Formula & Symmetry & System & Theory & Remark & Si-29 contact hyperfine constant [MHz] & ²⁹Si anisotropic hyperfine parameter b (with A∥ = a + 2b) [MHz] \\
\hline
diamond cubic Si & Fd-3m & Au on Si's site next to interstitial H, charge -1, spin 1/2, about C1 symmetry, nucleus: Si with 4 Si at 2.36 to 2.37 Å, 3.81 Å from the atom with the most spin & r2SCAN on HSE06 geometries & the isotropic part lacks core polarization & -30.0 & -4.54 \\
4H-SiC & P63mc & vacancy of Si, 4H polytype, charge -2, spin 1, on the quasi-cubic site of Si, about Cs symmetry, nucleus: Si with 4 C at 1.83 to 1.90 Å, 1.83 Å from the atom with the most spin & PBEsol on HSE06 geometries & not fully relaxed; the isotropic part lacks core polarization & 10.9 & 0.25 \\
beta-silicon nitride & - & C_{N}–C_{Si} center, charge 0, spin 1/2, on the N site with 3 Si at a mean 1.73 Å, about Cs symmetry, nucleus: Si with 4 N at 1.72 to 1.77 Å, 4.03 Å from the atom with the most spin, mean of 2 alike & hybrid DFT (HSE06) & the isotropic part lacks core polarization & -3.96 & -0.65 \\